DFT results

Formula, Symmetry, Method, Result
As1 In1 S4, I-4, r2SCAN, r2SCAN-calculated ε_inf 5.52
Al1 Li2 Nb2 O10 V1, I4/m, HSE06, calculated Eg 3.2 eV
Mo1 S2 Te2 W1, Pmma, HSE06, calculated minimum direct energy gap 1.30 eV
Ge2 Ir3 Te1, P2_1/m, r2SCAN+rVV10, calculated Eg 0.0 eV